First-principles data

formula & case & method & remark & result \\
\hline
detachment of CH$_3$C(CH$_2$)(CH$_3$)N from the Mo adatom of Mo(CH$_3$C(CH$_2$)(CH$_3$)N)* on Mo(110), with CH$_3$C(CH$_2$)(CH$_3$)N remaining on the surface & - & r²SCAN+rVV10//rev-vdW-DF2 & the same calculation in rev-vdW-DF2 missed its lab check; an earlier saddle may be higher & activation barrier from the adsorbed reactant 0.36 eV \\
reaction SiClI* → SiI* + Cl* on Si-terminated ZrSi2(021) (axes c < a < b) & - & rev-vdW-DF2 & this method missed its lab check; the saddle is mainly another motion than the bond's breaking & activation barrier from the adsorbed reactant 0.22 eV \\
ring opening of adsorbed cyclo[CCCH$_2$CHCCCHCH$_2$] to CCHCH$_2$CCCH$_2$CHC* on Rh(211) & - & r²SCAN+rVV10//rev-vdW-DF2 & the same calculation in rev-vdW-DF2 missed its lab check; the slab's lower magnetic state isn't used & activation barrier from the adsorbed reactant 0.91 eV \\
CH$_2$OH(a) → CH$_2$(a) + OH(a) at the Si-terminated TaSi$_2$(10$\bar{1}$2) surface & - & RPBE//rev-vdW-DF2 & - & activation barrier from the adsorbed reactant 0.78 eV \\
*CH$_2$NH → *CHNH + *H over Pt(111) & - & RPBE//rev-vdW-DF2 & - & activation barrier from the adsorbed reactant 0.69 eV; energy of the transition state relative to the gas-phase reactant 0.08 eV \\
MoSi$_2$(110) surface step MoCl$_2$(a) → MoCl(a) + Cl(a) (tetragonal phase, Mo/Si-terminated) & - & optB88-vdW//rev-vdW-DF2 & the same calculation in rev-vdW-DF2 missed its lab check & activation barrier from the adsorbed reactant 0.79 eV \\
reaction Ir(acac)(CO)2* → Ir(CH3C(O)CC(CH3)O)(CO)2* + H* on Ir(111) precovered with 2.5 acac per nm² & 1.61 nm² cell, acac: acetylacetonate & rev-vdW-DF2 & this method missed its lab check on clean surfaces' barriers & activation barrier from the adsorbed reactant 0.83 eV; energy of the transition state relative to the gas-phase reactant -0.65 eV; energy of the transition state less that on the clean surface, both relative to the gas 1.32 eV \\
elementary step SiI$_3$CH$_3$* + * → CH$_3$* + SiI$_3$* on tetragonal WSi$_2$(112) with Si termination & - & optB88-vdW//rev-vdW-DF2 & the same calculation in rev-vdW-DF2 missed its lab check; only an estimate, as no saddle converged & activation barrier from the adsorbed reactant 1.34 eV; energy of the transition state relative to the gas-phase reactant 0.46 eV \\